{"compound": "Bi2RuO6", "space_group": "C2/m", "method": "r2SCAN and PBEsol+U", "ε∞": 16.5, "optical index n": 4.06, "optical birefringence": 1.971, "electronic zero-frequency reflectivity R(0)": 0.365, "clamped-ion polarisability [Å³ per formula unit]": 23.8, "highest polar longitudinal optical phonon frequency [cm⁻¹]": 823}
{"compound": "Ba3SrBiO6", "space_group": "R-3", "method": "r²SCAN", "ε∞": 4.37, "ε0 − ε∞": 21.1, "optical index n": 2.09, "optical birefringence": 0.028, "electronic zero-frequency reflectivity R(0)": 0.125, "clamped-ion polarisability [Å³ per formula unit]": 25.7}
{"compound": "Ba4Lu6O13", "space_group": "No. 45", "method": "HSE", "ε∞": 3.66, "optical index n": 1.91, "optical birefringence": 0.022, "electronic zero-frequency reflectivity R(0)": 0.098, "clamped-ion polarisability [Å³ per formula unit]": 42.7}
{"compound": "SnGe(PO4)2", "space_group": "No. 12", "method": "HSE", "ε∞": 3.30, "optical index n": 1.82, "optical birefringence": 0.054, "electronic zero-frequency reflectivity R(0)": 0.084, "clamped-ion polarisability [Å³ per formula unit]": 15.2}
{"compound": "BaZnSi3O8", "space_group": "P-1", "method": "HSE", "ε∞": 2.54, "optical index n": 1.59, "optical birefringence": 0.027, "electronic zero-frequency reflectivity R(0)": 0.052, "clamped-ion polarisability [Å³ per formula unit]": 15.3}
{"compound": "Ba2VO4", "space_group": "P21/c", "method": "r2SCAN+U and HSE06", "ε∞": 3.69, "ε0 − ε∞": 14.0, "optical index n": 1.92, "optical birefringence": 0.053, "electronic zero-frequency reflectivity R(0)": 0.100, "clamped-ion polarisability [Å³ per formula unit]": 13.7}
{"compound": "β-NiUO4", "method": "HSE", "ε∞": 5.06, "optical index n": 2.25, "optical birefringence": 0.330, "electronic zero-frequency reflectivity R(0)": 0.148, "clamped-ion polarisability [Å³ per formula unit]": 9.98}
{"compound": "CsCrP2S7", "space_group": "No. 5", "method": "r2SCAN and HSE06", "ε∞": 4.39, "ε0 − ε∞": 3.60, "optical index n": 2.10, "optical birefringence": 0.463, "electronic zero-frequency reflectivity R(0)": 0.125, "clamped-ion polarisability [Å³ per formula unit]": 36.4}